Simulation summary

Calculations on complex of one oxygen vacancy and 2 fluorine atoms near the a-HfO2/a-SiO2 interface (0.8 Å into the amorphous SiO2 from interface 1) with r²SCAN (remark: one site in one model; shallow levels aren't counted) yield a q for E_VBM ≤ EF ≤ E_CBM in a-HfO2 of 0.00 e.